Calculated properties

## YbMg2SbBi [P3m1]
DFT (PBE) results
remark: doubtful
static dielectric constant ε0: 19.9

## CaMgRh4O8 [F-43m, No. 216]
DFT (PBE) results
remark: doubtful
static dielectric constant ε0: 11.0